DFT results

Q: What does r²SCAN give for Rb2BaOsO6 (space group No. 225)?
A: The calculated bandgap energy is 1.33 eV.